First-principles data

[DLPNO-CCSD(T)/CBS//B3LYP-D4 plus ωB97M-V/SMD solvation] the aqueous cleavage of the Si-Si bond of SiH3-SiH3 (a cluster model of silicon) by HF, 3 further explicit waters, etchant at 1 mol/L, associative path (remark: this method missed its lab check; the change with temperature is unreliable): log10 of the reaction rate per bond in 1/s from the Eyring equation at 80 °C with 1 M etchant = -6.7
[transition-state theory with Eckart tunneling on ωB97M-V//ωB97X-D3(BJ)] gas-phase reaction Mo(MeCp)(CO)2(NO) + C6H5OH → Mo(OC6H5)(CO)2(NO) + MeCpH, second reactant: a molecular model of a phenolic hydroxyl; surface modeled: an oxidised carbon mask, or a resist; MeCpH: 1-methylcyclopentadiene (remark: not checked against measurements): base-10 logarithm of the limiting high-pressure rate constant k∞ in cm³ molecule⁻¹ s⁻¹ at 100 °C = -33.0, base-10 logarithm of the limiting high-pressure rate constant k∞ in cm³ molecule⁻¹ s⁻¹ at 200 °C = -29.4, base-10 logarithm of the limiting high-pressure rate constant k∞ in cm³ molecule⁻¹ s⁻¹ at 300 °C = -27.0, base-10 logarithm of the limiting high-pressure rate constant k∞ in cm³ molecule⁻¹ s⁻¹ at 400 °C = -25.3